compound	system	method	remark	result
W (110), bare	reaction Zr(NMe2)4 → C8H23N4Zr* + H* (by C-H scission; Zr(NMe2)4 = tetrakis(dimethylamido)zirconium) at a full inhibitor layer of acetic acid (bound by AcOH → C2H3O2* + ½ H2; 7.4 per nm²), less one molecule per cell,, A = 1.48 nm², P = 10 Pa	transition-state theory on rev-vdW-DF2//r2SCAN+rVV10	not checked against measurements; an unconfirmed saddle; with estimated vibrations	Arrhenius activation energy of the reaction from the adsorbed state (250 °C) 1.96 eV; log10 of the rate constant of the reaction from the adsorbed state in s⁻¹ (250 °C) -10.9; log10 of the reaction probability per collision (250 °C) -26.6
amorphous SiO2 with 4.1 OH per nm²	reaction O-H* + HfCp(NMe2)3 → O-Hf(C5H5)(NMe2)2* + HNMe2 (HfCp(NMe2)3 = (cyclopentadienyl)tris(dimethylamido)hafnium) at a full inhibitor layer of acetic acid (bound by AcOH + OH* → C2H3O2* + H2O; 3.4 per nm²), less one molecule per cell,, 1.45 nm² cell, gas at 10 Pa	transition-state theory on r2SCAN+rVV10	not checked against measurements; from a constrained structure, not a true saddle; one patch of a glass that a learned potential made; the slab has a lower form; with estimated vibrations	Arrhenius activation energy of the reaction from the adsorbed state (250 °C) 0.57 eV; log10 of the prefactor of the reaction from the adsorbed state in s⁻¹ (250 °C) 10.2; log10 of the rate constant of the reaction from the adsorbed state in s⁻¹ (250 °C) 4.8; log10 of the reverse rate constant in s⁻¹ (250 °C) 1.2; log10 of the reaction probability per collision (250 °C) -6.5
O-bound bis(tert-butylimido)(dimethylamido)molybdenum fragment from the reaction of Mo(NtBu)2(NMe2)2 with surface O-H (byproduct HNMe2) on amorphous Al2O3 having 7.2 OH per nm²	reaction Mo(NtBu)2(NMe2)* + H2 → MoH(NtBu)2* + HNMe2, A = 2.22 nm², P = 10 Pa	transition-state theory on rev-vdW-DF2//r2SCAN+rVV10	not checked against measurements; one patch of a glass that a learned potential made; the precursor's own reaction is doubtful; the slab has a lower form	Arrhenius activation energy of the reaction from the adsorbed state (250 °C) 1.29 eV; log10 of the rate constant of the reaction from the adsorbed state in s⁻¹ (250 °C) -2.0; log10 of the reverse rate constant in s⁻¹ (250 °C) 4.2; Arrhenius activation energy of desorption of the gaseous product (250 °C) 0.98 eV; log10 of the rate constant of desorption of the gaseous product in s⁻¹ (250 °C) 8.9; log10 of the reaction probability per collision (250 °C) -15.1
amorphous HfO2 with 6.7 OH per nm²	reaction O-H* + Hf(NMe2)4 → O-Hf(NMe2)3* + HNMe2 (Hf(NMe2)4 = tetrakis(dimethylamido)hafnium) at a full inhibitor layer of chlorotrimethylsilane (bound by SiMe3Cl + H* → SiC3H9* + HCl; 2.5 per nm²), 1.19 nm² cell, gas at 10 Pa	transition-state theory on HSE06-D3(BJ)//r2SCAN+rVV10	not checked against measurements; a surface atom is drawn up, over an unknown barrier; from a constrained structure, not a true saddle; one patch of a glass that a learned potential made; the true top may be higher; with estimated vibrations	Arrhenius activation energy of the reaction from the adsorbed state (250 °C) 1.65 eV; log10 of the rate constant of the reaction from the adsorbed state in s⁻¹ (250 °C) -6.0; log10 of the reverse rate constant in s⁻¹ (250 °C) 4.7; log10 of the reaction probability per collision (250 °C) -16.2
Ru (0001), bare	reaction Mo(MeCp)(CO)2(NO) → Mo(MeCp)(CO)(NO)* + CO* (Mo(MeCp)(CO)2(NO) = dicarbonyl(methylcyclopentadienyl)(nitrosyl)molybdenum), A = 1.01 nm², P = 10 Pa	transition-state theory on optB88-vdW//r2SCAN+rVV10	r2SCAN+rVV10 missed its lab check on sticking probabilities; a structure isn't fully relaxed	Arrhenius activation energy of the reaction from the adsorbed state (250 °C) 0.47 eV; log10 of the rate constant of the reaction from the adsorbed state in s⁻¹ (250 °C) 9.1; log10 of the reverse rate constant in s⁻¹ (250 °C) 2.8; log10 of the reaction probability per collision (250 °C) 0.0
amorphous Si3N4 surface with 4.3 NH2 nm⁻² and 4.3 NH nm⁻²	reaction C3H7Cl2Si* + H2 → C3H8Cl2Si + H* at a full inhibitor layer of trichloro(propyl)silane (bound by Si(nPr)Cl3 + H* → SiC3H7Cl2* + HCl; 2.6 per nm²), A = 1.16 nm², P = 10 Pa	transition-state theory on ωB97M-V//r2SCAN+rVV10	r2SCAN+rVV10 missed its lab check on layers' densities and losses; a higher saddle may lie on the way; its edge-sharing tetrahedra may be unusually reactive; one patch of a glass that a learned potential made; the slab has a lower form	Arrhenius activation energy of the reaction from the adsorbed state (250 °C) 2.19 eV; log10 of the rate constant of the reaction from the adsorbed state in s⁻¹ (250 °C) -11.1; log10 of the reverse rate constant in s⁻¹ (250 °C) -1.8; log10 of the reaction probability per collision (250 °C) -23.9
Cu (111), bare	reaction RuCp2 → C10H9Ru* + H* (by C-H scission; RuCp2 = bis(cyclopentadienyl)ruthenium) at a full inhibitor layer of 3-hexyne (bound by hexyne → C6H9* + ½ H2; 2.7 per nm²), A = 1.48 nm², P = 10 Pa	transition-state theory on rev-vdW-DF2//r2SCAN+rVV10	not checked against measurements; an unconfirmed saddle; the inhibitors move aside, over an unknown barrier; with estimated vibrations	Arrhenius activation energy of the reaction from the adsorbed state (250 °C) 1.94 eV; log10 of the rate constant of the reaction from the adsorbed state in s⁻¹ (250 °C) -6.0; log10 of the reverse rate constant in s⁻¹ (250 °C) 5.1; log10 of the reaction probability per collision (250 °C) -18.5
clean TiN(100)	reaction [C4H7O]* + Ru(EtCp)(dmpd) → dmpd* + [C4H7O]Ru(EtCp)* (Ru(EtCp)(dmpd) = (2,4-dimethylpentadienyl)(ethylcyclopentadienyl)ruthenium) at a full inhibitor layer of butanal (bound by butanal → C4H7O* + ½ H2; 5.6 per nm²), less one molecule per cell,, A = 1.78 nm², P = 10 Pa	transition-state theory on optB88-vdW//r2SCAN+rVV10	not checked against measurements; a structure isn't fully relaxed; from a constrained structure, not a true saddle; with estimated vibrations	Arrhenius activation energy of the reaction from the adsorbed state (250 °C) 4.81 eV; log10 of the rate constant of the reaction from the adsorbed state in s⁻¹ (250 °C) -32.8; log10 of the reaction probability per collision (250 °C) -43.7